First-principles data

BaSr₂ZnSi₂O₈ (P3̄m1, #164)
functional: vdW-DF3-opt2
remark: doubtful
hole mass (harmonic mean over directions): 3.889 m_e

ordered In₀.₇₅Al₀.₂₅P₀.₇₅Sb₀.₂₅ (R3m, #160)
functional: DFT-PBEsol
hole mass (harmonic mean over directions): 0.145 m_e
shear modulus (Hill average): 30.34 GPa
Young's modulus (Hill average): 78.43 GPa
elastic constant C11: 108.0 GPa
elastic constant C12: 41.68 GPa

SrIn2S4 (I422)
functional: rev-vdW-DF2
hole mass (harmonic mean over directions): 0.875 m_e

Li2TlAsCl6 (R-3)
functional: DFT-PBEsol
hole mass (harmonic mean over directions): 0.678 m_e
shear modulus (Hill average): 9.61 GPa
Young's modulus (Hill average): 24.58 GPa
elastic constant C11: 38.53 GPa
elastic constant C12: 11.76 GPa